DFT results

According to r²SCAN+rVV10, Ba<sub>4</sub>P<sub>2</sub>O(0 0 1) (No. 64) (top layer a half layer of Ba, then Ba) has a surface energy per unit area of 0.6 J/m². At the r²SCAN level, the (0 0 1) facet of cadmium beryllium sulfide Cd<sub>3</sub>BeS<sub>4</sub> (No. 121) (top layer a half layer of Cd, then 2 S) shows a surface energy per unit area of 0.7 J/m². At the r²SCAN+rVV10 level, the (1 0 1) facet of zirconium telluride ZrTe<sub>3</sub> (No. 11) (top layer Te, then Te and Te) shows a surface energy per unit area of 0.3 J/m². According to r²SCAN, the (0 0 1) facet of Er-Zn compound ErZn<sub>2</sub> (No. 74) (top layer 2 Zn, then Er) has a surface energy per unit area of 1.6 J/m². According to r²SCAN+rVV10, the (1 1 0) facet of bismuth gallium sulfide Bi<sub>3</sub>GaS<sub>6</sub> (No. 36) (top layer S, then Bi) has a surface energy per unit area of 0.4 J/m². At the r²SCAN level, the (1 1 0) facet of lanthanum thallium carbide La<sub>3</sub>TlC (No. 221) (top layer a half layer of La, then LaTlC) shows a surface energy per unit area of 0.8 J/m². According to r²SCAN, α-Zr<sub>2</sub>O(PO<sub>4</sub>)<sub>2</sub>(1 0 -1) (top layer ZrO<sub>3</sub>, then O) has a surface energy per unit area of 0.6 J/m². According to r²SCAN, GaAsO<sub>4</sub>(0 1 1) (No. 20) (top layer a half layer of O, then O) has a surface energy per unit area of 0.8 J/m².